NaNO₃ in Cc, no. 9 / r2SCAN / max. k_t²: 4.4 % / maximum longitudinal piezoelectric strain coefficient: 12.8 pC/N / maximum longitudinal piezoelectric constant e_33: 0.33 C/m² / highest longitudinal piezoelectric g constant: 254.4 mV m/N / hydrostatic piezoelectric coefficient d_h: 5.6 pC/N / max. piezoelectric shear coefficient d_shear: 21.2 pC/N
zinc-blende GaSb / r²SCAN+rVV10 / max. k_t²: 0.4 % / maximum longitudinal piezoelectric strain coefficient: 2.9 pC/N / maximum longitudinal piezoelectric constant e_33: 0.26 C/m² / highest longitudinal piezoelectric g constant: 20.2 mV m/N / hydrostatic piezoelectric coefficient d_h: 0.0 pC/N / max. piezoelectric shear coefficient d_shear: 5.1 pC/N
BiGaO3 in Pc / r2SCAN / max. k_t²: 2.5 % / maximum longitudinal piezoelectric strain coefficient: 14.4 pC/N / maximum longitudinal piezoelectric constant e_33: 0.58 C/m² / maximum e31,f: 0.73 C/m² / highest longitudinal piezoelectric g constant: 106.1 mV m/N / max. harvester FoM e31,f²/ε: 5.0 GPa
NaSnBr3 in R3c / r²SCAN+rVV10 / max. k_t²: 43.2 % / maximum longitudinal piezoelectric constant e_33: 1.60 C/m²
La₃InO₆ in Cmc2₁, no. 36 / r2SCAN / max. k_t²: 0.5 % / maximum longitudinal piezoelectric strain coefficient: 4.1 pC/N / maximum longitudinal piezoelectric constant e_33: 0.37 C/m² / maximum e31,f: 0.46 C/m² / highest longitudinal piezoelectric g constant: 26.5 mV m/N / max. harvester FoM e31,f²/ε: 1.3 GPa
Na2LiPS4 in I-42m / r²SCAN+rVV10 / max. k_t²: 12.7 % / maximum longitudinal piezoelectric strain coefficient: 34.5 pC/N / maximum longitudinal piezoelectric constant e_33: 0.81 C/m² / maximum e31,f: 1.02 C/m² / highest longitudinal piezoelectric g constant: 254.4 mV m/N / max. harvester FoM e31,f²/ε: 9.2 GPa
Na₂GaAlSi₂O₈ in P-4, no. 81 / r2SCAN / max. k_t²: 7.0 % / maximum longitudinal piezoelectric strain coefficient: 9.5 pC/N / maximum longitudinal piezoelectric constant e_33: 0.63 C/m² / maximum e31,f: 1.00 C/m² / highest longitudinal piezoelectric g constant: 158.0 mV m/N / max. harvester FoM e31,f²/ε: 15.4 GPa
LiBO₂ in Pca2₁, no. 29 / r2SCAN / max. k_t²: 3.3 % / maximum longitudinal piezoelectric strain coefficient: 3.5 pC/N / maximum longitudinal piezoelectric constant e_33: 0.43 C/m² / maximum e31,f: 0.86 C/m² / highest longitudinal piezoelectric g constant: 70.0 mV m/N / max. harvester FoM e31,f²/ε: 13.4 GPa